Within HISS, carbon substituting for oxygen together with added hydrogen near the amorphous HfO2/amorphous InGaZn4O7 interface (z = 3.7 Å into amorphous InGaZn4O7, with z = 0 at interface 1) (remark: one site in one model; includes a wider rearrangement of the stack; an unsure charge correction; the passivant doesn't stay bonded at the defect; not checked against measurements) is found to have a reaction energy of passivation with H2 as the atomic reservoir, EF at midgap of amorphous InGaZn4O7 (negative if exothermic) of -2.47 eV.